Computed values

EuSc2PtSi3 (space group #62) by PBE+U => formation energy -0.85 eV per atom
Na3OCl (space group #221), under biaxial strain of +1% in the (001) plane by r2SCAN meta-GGA => lowest optical phonon at the zone centre (negative if imaginary) 70.04 cm⁻¹, mean electronic relative permittivity 2.652, long-wavelength refractive index (mean over directions) 1.629, birefringence (extraordinary less ordinary index) -0.003